First-principles data

Calculations on ScAsO3 [R3m, no. 160] with DFT-LDA yield a mh* (harmonic average over directions) of 1.711 m₀, a Hill-averaged shear modulus GH of 33.80 GPa, a polycrystalline Young's modulus (Hill) of 91.11 GPa, a second-order elastic constant C11 of 196.0 GPa, a second-order elastic constant C12 of 115.9 GPa and a second-order elastic constant C13 of 62.07 GPa.